Calculated properties

Compound; Space group; Functional; Remark; Formation energy [eV per atom]; expt.
Sn₂Ge₄Se₃Te₃; Cm; rev-vdW-DF2; doubtful: it includes the strain energy of another functional's geometry; -0.2; -
Sr₄H₃F₅; P4̄3m; r2SCAN; -; -2.9; -
ordered Fe₃Zn₀.₅Hg₀.₅C; Fm3̄m; PBE; -; 0.1; -
HfN; P6₃/mmc; PBEsol; -; -1.9; HfN (B1, Fm-3m): formation enthalpy -1.91 eV/atom (298 K)